Computed values

When Pt3TeSe3S2 (R3, No. 146) is calculated with PET-OMAD-S (machine-learned potential), the cell volume per atom is 20.1 Å3/atom.